Calculated properties

carbon (Fd-3m), point defect Se_C, charge -1, spin 1/2, about Cs symmetry, nucleus: C with 4 C at 1.52 to 1.56 Å, 2.54 Å from the atom with the most spin | HSE06 (remark: this charge is never the stable one; probably depends on the cell's size) | carbon-13 contact hyperfine coupling 38.2 MHz | dipolar part of the ¹³C hyperfine interaction, (A∥ − A_iso)/2 0.60 MHz | integrated spin magnetization in the atom's Voronoi volume 0.013 electrons | s-projected spin magnetization within the atom's PAW sphere 0.005 electrons | PAW-sphere p spin population of the atom -0.002 electrons
thermal ALD of Ru on Ru(0001) using Ru(TMM)(p-cymene) followed by N2H4, doses: 10 Pa for 2 s then 100 Pa for 10 s, with 5 s purges, cymene: p-cymene, tmm: trimethylenemethane | a mean-field microkinetic model on rev-vdW-DF2 (worse than guessing on published processes) (remark: this model missed its lab check; the model has no sink for the precursor's carbon, so any that stays limits growth; no growth of Ru, with solid C favoured; that may be false, as this functional puts deposition too far uphill) | net growth per cycle (GPC) of Ru at 300 °C 0.15 atoms/nm²
Ti2CN (I41/amd), Cr migration by the vacancy mechanism, an ordered alloy, on Ti's site, paired with a vacancy of Ti | r²SCAN (remark: this method missed its lab check; diffusion in real samples may be far faster) | activation energy for diffusion including the vacancy formation energy relative to bulk titanium 9.85 eV
niobium carbide (Fm-3m), O bound to the C vacancy | PBEsol on rescaled r²SCAN geometries (remark: not checked against measurements) | base-10 logarithm of the number of vacancies per host atom needed to bind half of the oxygen atoms at 100 °C -57.7 | base-10 logarithm of the number of vacancies per host atom needed to bind half of the oxygen atoms at 400 °C -31.5 | base-10 logarithm of the number of vacancies per host atom needed to bind half of the oxygen atoms at 800 °C -19.4
amorphous In-Ga-Zn oxide (In:Ga:Zn = 5:1:3), O atom (neighbours Zn at 1.92 Å (which has 4 O), Zn at 2.06 Å (4 O), In at 2.13 Å (5 O), In at 2.37 Å (6 O); 2.03 Å from the defect) at an O vacancy (charge +2; the missing O was bonded to 1 In and 3 Zn; nearest metals Zn at 2.2 Å, In at 2.2 Å, Zn at 2.3 Å, Zn at 2.3 Å and In at 2.8 Å) | HSE06 on r²SCAN geometries (remark: such values missed their lab check; a learned potential made the glass) | NQCC C_Q for ¹⁷O 2.21 MHz | ηQ 0.19
Ti-site In in amorphous TiB2, site-averaged | RPBE on r²SCAN geometries (remark: not checked against measurements; a learned potential made the glass) | ΔE_sub, reference: bulk In, bulk Ti 3.90 eV
short-circuited Mo(110)/wurtzite Al0.67Sc0.33N(0001)/Mo(110) capacitor, 8 cation planes thick, ordered alloy with zigzag chains of the rarer cation, bcc Mo strained to fit the film, abrupt single-domain model, with Ru in place of the metal of the electrode's first plane at its top interface, polarized toward the top interface, at the interface that the polarization points away from | r²SCAN+rVV10 (remark: not checked against measurements; an electrode reconstructed) | 2D density of Sc(film)···Mo(electrode) close contacts 15.7 per nm² | shortest distance from a film scandium atom to an electrode molybdenum atom 2.75 Å | mean separation of film Sc and electrode Mo atoms in contact across the interface 3.28 Å
a free-standing (101) film of 6 cation layers cut from tetragonal (P42/nmc) Hf0.5Zr0.5O2, indexed on a 3.6 × 3.6 × 5.2 Å cell, Hf and Zr in alternate planes, bare, doped with 2 In for Hf and 1 O vacancy per 45 Å² cell, dopants in the outermost cation layer | r²SCAN+rVV10 (remark: not checked against measurements; includes the doped film's leaving its phase) | layer-resolved mean bond-vector change on doping, cation layer 1 from the dopant side 0.56 Å | layer-resolved mean bond-vector change on doping, cation layer 2 from the dopant side 0.50 Å | layer-resolved mean bond-vector change on doping, cation layer 3 from the dopant side 0.48 Å | layer-resolved mean bond-vector change on doping, cation layer 4 from the dopant side 0.48 Å | layer-resolved mean bond-vector change on doping, cation layer 5 from the dopant side 0.48 Å | layer-resolved mean bond-vector change on doping, cation layer 6 from the dopant side 0.47 Å
the reaction SiH3CH3* → CH3* + SiH3* on Si-terminated IrSi(011) (axes b < a < c) precovered with 2.5 CH2CHCH2 per nm², 1.57 nm² cell | rev-vdW-DF2 (remark: this method missed its lab check on clean surfaces' barriers; the layer rearranges into a higher form than its reference, and a lower one may exist) | reverse activation barrier from the separately adsorbed products 3.39 eV
alpha-quartz silica, Sn_Si–S_O pair, charge +3, spin 1/2, about C1 symmetry, nucleus: Si with 4 O at 1.57 to 1.75 Å, 2.95 Å from the atom with the most spin | PBEsol on HSE06 geometries (remark: the isotropic part lacks core polarization) | isotropic ²⁹Si hyperfine parameter A_iso 1.80 MHz | ²⁹Si anisotropic HFCC A_aniso (A∥ = A_iso + 2A_aniso) -0.39 MHz
gas-phase conversion of AlHCl2 to AlH2Cl via protonolysis by H2 with release of HCl | ωB97X-D3(BJ) | reacting Al-Cl bond length in reactant 1 2.08 Å | Mayer bond order in reactant 1 of the Al–Cl bond involved in the reaction 1.23 | Hirshfeld charge of Al in the first reactant 0.54 e | interatomic distance of the second reactant's H–H bond involved in the reaction 0.76 Å | MBO(H–H) for the reacting bond in the second reactant 1.00
cassiterite (tin dioxide), point defect Cr_Sn, charge -1, spin 3/2, about D2h symmetry, nucleus: Sn with 6 O at 2.04 to 2.09 Å, 3.15 Å from the atom with the most spin, mean of 2 alike | r²SCAN on HSE06 geometries | integrated spin magnetization in the atom's Voronoi volume 0.007 electrons